CrB-type YGe by hybrid DFT (HSE06) -> density of states within about 0.4 eV of the Fermi level 0.401 states/eV per atom
Zr3N (R-3c, rhombohedral) by DFT (PBEsol) -> density of states within about 0.4 eV of the Fermi level 0.794 states/eV per atom
fluorite-type platinum dialuminide by SCAN+rVV10 -> density of states within about 0.4 eV of the Fermi level 0.372 states/eV per atom
ordered Sn3Te0.5Se0.5 (Pmmm, orthorhombic), 1:1 superlattice by DFT (PBEsol) (remark: doubtful) -> density of states within about 0.4 eV of the Fermi level 0.457 states/eV per atom
Sc2SnS (R-3m, rhombohedral) by SCAN+rVV10 -> density of states within about 0.4 eV of the Fermi level 0.542 states/eV per atom
TiNb2Mo3 (Cmmm) by DFT (PBEsol) -> density of states within about 0.4 eV of the Fermi level 1.022 states/eV per atom
ordered TiNiSi0.5Ge0.5 (P21/m, monoclinic), 2:2 superlattice by DFT (LDA) -> density of states within about 0.4 eV of the Fermi level 0.562 states/eV per atom
ordered Zr0.5Hf0.5Si (Pmn21, orthorhombic) by rev-vdW-DF2 -> density of states within about 0.4 eV of the Fermi level 0.301 states/eV per atom
HfNi4Ag (F-43m, cubic) by hybrid DFT (HSE06) -> density of states within about 0.4 eV of the Fermi level 0.431 states/eV per atom
L12 TiPd3 (Pm-3m) by DFT (r2SCAN) (remark: doubtful: the average over energy may be far from the value at the Fermi level itself, and can even change the other way) -> density of states within about 0.4 eV of the Fermi level 0.808 states/eV per atom
MnCoN2 (P-4m2, tetragonal), 2:2 superlattice by optB86b-vdW -> density of states within about 0.4 eV of the Fermi level 0.767 states/eV per atom
YSn (Cmcm, orthorhombic) by rMS-RPBEl -> density of states within about 0.4 eV of the Fermi level 0.537 states/eV per atom